Computed values

- the gas-phase ligand exchange WO(C2H5)F3 + Zn(C2H5)2 → WO(C2H5)2F2 + Zn(C2H5)F: CCSD(T)//ωB97X-D3(BJ) (remark: not checked against measurements) reaction enthalpy at 298 K 26.0 kJ/mol
- the gas-phase ligand exchange Co(CH2CHCH2)(CO)3 + BCl3 → CoCl(CO)3 + BCl2CH2CHCH2: PW6B95-D3(BJ)//ωB97X-D3(BJ) (remark: not checked against measurements) reaction enthalpy at 298 K -12.9 kJ/mol
- gas-phase ligand exchange between IrCl(CO)3 and SiH(CH3)3 to form IrH(CO)3 and SiCl(CH3)3: PW6B95-D3(BJ)//ωB97X-D3(BJ) (remark: not checked against measurements) reaction enthalpy at 298 K -43.6 kJ/mol
- reaction ReF6(g) + SiH3N(CH3)2(g) → Re(N(CH3)2)F5(g) + SiH3F(g) (ligand exchange): ωB97M-V//ωB97X-D3(BJ) (remark: not checked against measurements; strong spin-orbit coupling is left out) reaction enthalpy at 298 K -155.5 kJ/mol, Gibbs energy of reaction at 100 °C and 1 bar -153.7 kJ/mol, Gibbs energy of reaction at 200 °C and 1 bar -152.4 kJ/mol, Gibbs energy of reaction at 300 °C and 1 bar -150.9 kJ/mol, Gibbs energy of reaction at 400 °C and 1 bar -149.3 kJ/mol
- gas-phase OA reaction Ir(C2H4)(acac) + CH3OH ⟶ IrH(C2H4)(CH3O)(acac), acac: acetylacetonate: PW6B95-D3(BJ)//ωB97X-D3(BJ) (remark: the same calculation in ωB97M-V missed its lab check on transition metals' reaction enthalpies) reaction enthalpy at 298 K -109.5 kJ/mol
- vapor-phase protonolysis MeCpPtMe3 + PH3 → Pt(CH3)3(PH2) + MeCpH, MeCpH: 1-methylcyclopentadiene: PBE0-D3(BJ)//ωB97X-D3(BJ) (remark: the same calculation in ωB97M-V missed its lab check on transition metals' reaction enthalpies; a species has a lower, rearranged form) reaction enthalpy at 298 K 111.3 kJ/mol
- gas-phase reaction Hf(N(CH3)2)3Cp + cyclo[CH2SiH2CH2SiH2] → Hf(CH2SiH2CH2SiH2(cyclo[CHCHCHCHCH]))(N(CH3)2)3, second reactant: a molecular model of a carbosilane ring of two Si; surface modeled: a low-k organosilicate: PBE0-D3(BJ)//ωB97X-D3(BJ) (remark: not checked against measurements) reaction enthalpy at 298 K 37.6 kJ/mol
- gas-phase oxygen atom transfer reaction Co(CH2CHCH2)(CO)2 + N2O → CoO(CH2CHCH2)(CO)2 + N2: ωB97M-V//ωB97X-D3(BJ) (remark: this method missed its lab check on transition metals' reaction enthalpies; a species has a lower, rearranged form) reaction enthalpy at 298 K -72.5 kJ/mol, Gibbs energy of reaction at 100 °C and 1 bar -81.1 kJ/mol, Gibbs energy of reaction at 200 °C and 1 bar -83.4 kJ/mol, Gibbs energy of reaction at 300 °C and 1 bar -85.9 kJ/mol, Gibbs energy of reaction at 400 °C and 1 bar -88.5 kJ/mol